Computed values

crystal	space group	system	functional	remark	⁶⁹Ga nuclear quadrupole coupling eQV_zz/h [MHz]	Voronoi spin population of the atom [electrons]
wurtzite GaN	P63mc	Pt on Ga's site, charge 0, spin 3/2, about C3v symmetry, nucleus: Ga with 4 N at 1.94 to 1.95 Å, 6.38 Å from the atom with the most spin, mean of 6 alike	DD-PBE0 on HSE06 geometries	-	2.72	0.001
IGZO (InGaZnO4)	P2/m, monoclinic	antisite zinc on the indium sublattice (Zn_In), Ga and Zn ordered in rows, charge 0, spin 1/2, on the In site with 6 O at a mean 2.19 Å, about C2h symmetry, nucleus: Ga with 5 O at 1.87 to 2.17 Å, 3.89 Å from the atom with the most spin, mean of 2 alike	PBEsol on HSE06 geometries	-	6.80	0.000
beta-gallium(III) oxide	-	aluminum-oxygen pair (Al_Ga–O_i), charge -1, spin 1/2, on the Ga site with 6 O at a mean 2.00 Å, about C1 symmetry, nucleus: Ga with 5 O at 1.86 to 1.99 Å, 1.99 Å from the atom with the most spin	PBEsol on HSE06 geometries	this charge is never the stable one	-15.7	-0.007